Within r2SCAN, half-Heusler BiNiSc (temperature: 300, carriers: electrons, doping: 19) is found to have an effective polar optical phonon energy ħω_po of 29 meV and a longitudinal elastic modulus (AMSET input) of 181 GPa. Within r²SCAN, of the electrons alone, Sc(SCN)2Cl in C2/m is found to have a birefringence of 0.614 and an optical index n of 1.915.